DFT results

InN (F-43m)
functional: PBE0
calculated energy gap: 1.09 eV
experiment: band gap 0.61 eV (zincblende, direct)

cubic CaAlF6 (calcium aluminum fluoride) (Fm-3m), uniaxial strain ∥ [111]: +1.5%
functional: r2SCAN meta-GGA
mean density of states in a window of roughly ±0.2 eV centred on EF: 1.402 states/eV per atom
strain energy per atom: 0.228 meV/atom
uniaxial stress (+ tensile, − compressive): 0.300 GPa

rhombohedral CdHg2Zn2Se5 (cadmium mercury zinc selenide) (R3m), +2.4% biaxial strain parallel to (0001)
functional: HISS+SOC
cell volume per atom: 26.9 Å³/atom

rhombohedral K4ZnSb2 (potassium zinc antimonide) (R-3m)
functional: DFT (PBEsol)
bulk elastic modulus: 14 GPa

orthorhombic Cs2PdO2 (cesium palladium oxide) (Cmc2_1)
functional: r2SCAN+D3(BJ)-ATM
cell volume per atom: 20.6 Å³/atom

rhombohedral In3Al2AsSb4 (R3m), -0.5% biaxial strain parallel to (0001)
functional: SevenNet-l3i5 (machine-learned potential)
remark: without LO-TO splitting
top zone-centre optical mode: 320 1/cm

CoCu4 (C2/m)
functional: r2SCAN+SOC
mean density of states in a window of roughly ±0.4 eV centred on EF: 0.410 states/eV per atom
largest atomic spin magnetic moment: 1.876 μ_B
largest orbital moment magnitude on any atom: 0.076 μ_B

trigonal GaBP2 (P3m1), -1.5% biaxial strain parallel to (0001)
functional: r2SCAN meta-GGA
remark: without LO-TO splitting
top zone-centre optical mode: 747 1/cm